DFT results

Formula; Symmetry; System; Theory; Remark; Result; lab value
Cs2Rb2BeAsP; R3m; -; GGA-PBEsol; -; "hole effective mass (harmonic mean over directions) 1.272 mₑ; G_H 6.16 GPa; VRH-averaged elastic modulus E 16.31 GPa; maximum phonon frequency at Γ (simulation cell) 814.1 cm⁻¹; enthalpy of mixing ΔH_mix from the R-3m end members Cs2Rb2BeP2 and Cs2Rb2BeAs2 0.402 meV/atom; ν_VRH 0.323"; -
TiFe2Cr; P4/mmm; -; WC; -; V/N 11.8 A^3/atom; -
NiSi; Pmmn; on the lattice of NiAl; r²SCAN; -; "lowest zone-center optical phonon frequency (negative if imaginary) 138.0 cm⁻¹; e-ph coupling constant 0.188; 300 K electron mean free path 13.63 nm"; -
K2Li2SeTe; P4mm; -1.2% uniaxial strain along [110]; r2SCAN+D3(BJ); -; calculated lowest direct bandgap 3.102 eV; -
HfSnSe2Te2; C2/m; -; HSE06+D3(BJ); -; Θ_D (elastic) 170.1 K; -
CaBiS2Br; C2/m; -; rev-vdW-DF2; -; V/N 27.0 A^3/atom; -
Pb5SnTe6; C2/m; -; r2SCAN+rVV10; -; hole effective mass (harmonic mean over directions) 0.103 mₑ; -
Sn3ZrSe8; P-3m1; -; r²SCAN; -; CBM effective mass 0.53 mₑ; -
Lu2ScBiO6; R3; -; rev-vdW-DF2; doubtful: it includes the strain energy of another functional's geometry; E_f -3.12 eV atom⁻¹; -
MgAu2Al; P6_3/mmc; -; GGA-PBEsol; -; "lowest zone-center optical phonon frequency (negative if imaginary) 42.27 cm⁻¹; phonon-limited in-plane resistivity ρ_ab at room temperature 4.699 μΩ·cm; c-axis electron-phonon resistivity at room temperature 9.592 μΩ·cm; e-ph coupling constant 0.214; 300 K electron mean free path 24.80 nm"; -
Cd3HgSeTe3; Amm2; -; GGA-PBEsol; -; calculated VBM–CBM gap 0.00 eV; -
TiTaS3Se; P3m1; -; rVV10; -; "C33 50.18 GPa; C44 13.06 GPa; ν_VRH 0.245"; -
La3Al4Ge2; P-62m; -; SCAN+rVV10; -; V/N 22.7 A^3/atom; -
Y6ZnAg; I4/mmm; -; r²SCAN; -; "near-Fermi-level density of states (DOS, window half-width ≈ 0.4 eV) 1.288 states/eV per atom; maximum phonon frequency at Γ (simulation cell) 150.3 cm⁻¹; enthalpy of mixing ΔH_mix from the P4/mmm end members Y3Zn and Y3Ag 3.532 meV/atom"; -
Zn4SSe3; P3m1; -; r²SCAN; -; calculated lowest direct bandgap 1.966 eV; -
AuIn3As2Te2; P-4m2; at 4 GPa; PBEsol+D4; -; V/N 28.0 A^3/atom; -
Ba4Mg2CuAuSn4; Imm2; -; r²SCAN; -; "a-axis length 4.780 Å; unit-cell parameter b 20.08 Å; c-axis lattice parameter 8.332 Å; calculated density 5.537 g/cm^3; avg. NN distance r_NN 3.030 Å"; -
Al5P2AsSb2; R3m; -1% biaxial strain in the (0001) plane; PET-OMat-S (machine-learned potential); without LO-TO splitting; top zone-centre optical mode 428 cm⁻¹; -
Y3Zr; Pm-3m; -; MACE-MPA-0 (machine-learned potential); -; lowest zone-center optical phonon frequency (negative if imaginary) 96.91 cm⁻¹; -
Sc4Au3; R-3m; -; r2SCAN+SOC; -; E_f -0.75 eV atom⁻¹; -
tetragonal Heusler Rh2FeSb; -; -; PBEsol+SOC; -; total magnetic moment per atom 0.83 μB per atom; Rh2FeSb (phase not stated): saturation moment per atom 0.7 μB (77 K, in 7 kOe)
Co3AgC; Pm-3m; -; GGA-PBEsol; -; "calculated density 9.265 g/cm^3; avg. NN distance r_NN 2.036 Å; a-axis length 3.760 Å; mean Ag-site bond distance (CN = 12) 2.659 Å"; -
Ir2RhZn; Pmm2; -; PET-OMat-S (machine-learned potential); -; bulk elastic modulus 234 GPa; -
LiZrRhPb; F-43m; -; rMS-RPBEl; -; V/N 17.4 A^3/atom; -
InGaAsP; P-4m2; +1.5% uniaxial strain along [001]; r²SCAN; -; "elastic strain energy 1.280 meV/atom; uniaxial stress (tension positive) 1.148 GPa"; -
SrCaSe6; P-4; -; HISS+SOC; -; calculated lowest direct bandgap 2.440 eV; -
Rb3Al2GaBi3H3; R3; +2% uniaxial strain along [1-100]; SevenNet-0+D3(BJ) (machine-learned potential); -; "elastic strain energy 0.798 meV/atom; uniaxial stress (tension positive) 0.464 GPa"; -
VIrPb; F-43m; -; LDA; doubtful; hole effective mass (harmonic mean over directions) 0.934 mₑ; -
Pd2Cl5F3; Cm; -; r2SCAN+SOC; doubtful; hole effective mass (harmonic mean over directions) 3.276 mₑ; -
TiWCoCu; Pmmm; +2% uniaxial strain along [001]; OFR2; -; "near-Fermi-level density of states (DOS, window half-width ≈ 0.2 eV) 0.878 states/eV per atom; mean Fermi velocity ⟨v_F⟩ 3.799 10⁵ m/s; elastic strain energy 2.401 meV/atom; uniaxial stress (tension positive) 3.336 GPa"; -
Hf2CS; R-3m; on the lattice of Hf2CSe; HSEsol; -; "near-Fermi-level density of states (DOS, window half-width ≈ 0.2 eV) 0.270 states/eV per atom; mean Fermi velocity ⟨v_F⟩ 4.023 10⁵ m/s"; -
LiYAuIn; F-43m; on the lattice of LiYAuAl; M06-SX; -; calculated VBM–CBM gap 0.34 eV; -